Calculated properties

| Formula | Space group | expt. | Method | Result |
|---|---|---|---|---|
| Pt2TaSc | No. 38 | - | r2SCAN | ε2^inter(0.5 eV) 62; ε2^inter(0.75 eV) 40; ε2^inter(1 eV) 32; ε2^inter(1.25 eV) 30; ε2^inter(1.5 eV) 28; ε2^inter(2 eV) 22 |
| InCoF5 | No. 15 | - | r2SCAN+U | NN Co–F separation 1.99 Å; NN In–F separation 2.02 Å |
| AuCuRb2S2 | No. 12 | - | r2SCAN+rVV10 shifted to the HSE06 gap | static refractive index n(0) 2.13; high-frequency dielectric constant 4.54; 589 nm refractive index 2.43; birefringence in the long-wavelength limit 0.638; birefringence Δn at 589 nm 1.213; direct absorption onset at α = 1 μm⁻¹ 2.34 eV |
| Be2KH5 | No. 5 | - | r2SCAN shifted to the HSE06 gap | refractive index at 589 nm approximately along c* 1.64; refractive index for 589 nm light polarised parallel to the b-axis 1.66; index of refraction at 6° to the a-axis for a wavelength of 589 nm 1.68 |
| parakeldyshite (ZrNa2Si2O7) | - | refractive index = 1.692 (parakeldyshite, single crystal, at 589 nm) | r2SCAN shifted to the HSE06 gap | static refractive index n(0) 1.67; high-frequency dielectric constant 2.80; 589 nm refractive index 1.69; birefringence in the long-wavelength limit 0.038; birefringence Δn at 589 nm 0.041; νd 52 |
| Sr(NH2)2 | I41/amd | - | r2SCAN | mh (∥ ab) 1.0 m_0; hole effective mass along the c axis 6.7 m_0 |
| Au6Pd2V | No. 12 | - | r2SCAN | d ln μ/d ln V of the magnetic moment μ 0.52; bulk modulus −V(∂P/∂V) 154 GPa |
| Ti5C4N | No. 166 | - | r2SCAN | 400–700 nm absorption cross section per volume of a sphere in water in the small-particle limit 11 μm²/μm³; 700–1350 nm absorption cross section per volume of a sphere in water in the small-particle limit 7.5 μm²/μm³ |
| Mg2Au2Zn | P4/mbm | - | r2SCAN | Fermi-level DOS projected onto Au 5d orbitals (per eV per Au atom) 0.042; Fermi-level DOS projected onto Zn 3d orbitals (per eV per Zn atom) 0.005 |
| PH4At | P4/nmm | - | r2SCAN+rVV10 | me* in the ab plane 0.39 m_0; effective electron mass in the c direction 0.50 m_0 |
| Bi2LaO4Te | No. 123 | - | r2SCAN | electron occupation of the 5d subshell per lanthanum atom 1.1; occupied La 5d band center relative to the Fermi level -3.51 eV; electron occupation of the 4f subshell per lanthanum atom 0.2; occupied La 4f band center relative to the Fermi level -2.29 eV; electron occupation of the 6s subshell per bismuth atom 1.7; occupied Bi 6s band center relative to the Fermi level -9.13 eV |
| Nb4BaO6 | No. 123 | - | r2SCAN | ε2^inter(0.5 eV) 5.9; ε2^inter(0.75 eV) 4.9; ε2^inter(1 eV) 5.3; ε2^inter(1.25 eV) 9.4; ε2^inter(1.5 eV) 10; ε2^inter(2 eV) 14 |